Simulation summary

Within HSE06@PBE, the (10-10) surface of wurtzite AlP (P63mc) (13.4 Å film) is found to have a valence band maximum below the vacuum level of 6.2 eV.
the (0 1 0) MgCd2S3 surface (Imm2) (12.2-Å-thick slab) was studied in HSE06@PBE, where its valence band maximum below the vacuum level equals 7.0 eV.
An isolated sheet of As2Sb2Br3Cl3I6 was studied in revPBE (remark: doubtful), where its valence band maximum below the vacuum level equals 6.7 eV.
the (0 1 0) Mg2SnS3 surface (Immm) (8.2-Å-thick slab) was studied in HSE06, where its valence band maximum below the vacuum level equals 4.7 eV.
the (0 1 0) In2GaAlN4 surface (Cm) (6.7-Å-thick slab) was studied in BLYP, where its valence band maximum below the vacuum level equals 5.2 eV.
The (11-20) surface of indium gallium zinc oxide (InGaZnO4) (R3m) (5.0-Å-thick slab) was studied in PBE+D3, where its valence band maximum below the vacuum level equals 5.8 eV.
A (110) film of Na2Se (about 10 Å thick, with Ag for the outermost Na) was studied in PBE, where its valence band maximum below the vacuum level equals 5.5 eV.
The (0 1 0) surface of copper germanium selenide (Cu2GeSe3) (Cc) (11.8-Å-thick slab) was studied in r2SCAN, where its valence band maximum below the vacuum level equals 5.0 eV.
Within r2SCAN, the (0 1 0) Al5PAs3Sb surface (Imm2) (4.1-Å-thick slab) is found to have a valence band maximum below the vacuum level of 5.3 eV.
Within PBEsol, the (11-20) surface of CdZnTe2 (P3m1) (8.8 Å film) is found to have a valence band maximum below the vacuum level of 5.4 eV.
the (11-20) CuPt-ordered In2PAs surface (8.6-Å-thick slab) was studied in PBE, where its valence band maximum below the vacuum level equals 5.1 eV.
the (1 1 0) Pb4TeSSe2 surface (P4mm) (15.4-Å-thick slab) was studied in PBE, where its valence band maximum below the vacuum level equals 4.3 eV.
Within PBE+D3, the (010) surface of LaSbO4 (Pbcn) (12.9 Å film) is found to have a valence band maximum below the vacuum level of 5.1 eV.
Within HSE06, the (001) surface of ZrTiO4 (P2/c) (10.2 Å film) is found to have a valence band maximum below the vacuum level of 7.1 eV.
In experiments on InSb (F-43m), the ionisation energy is 4.9 eV. The (11-20) surface of wurtzite InSb (P63mc) (4.6 Å film) was studied in LDA, where its valence band maximum below the vacuum level equals 5.2 eV.
the (11-20) HgZnSeTe surface (P3m1) (12.9-Å-thick slab) was studied in PBEsol+D3(BJ), where its valence band maximum below the vacuum level equals 5.3 eV.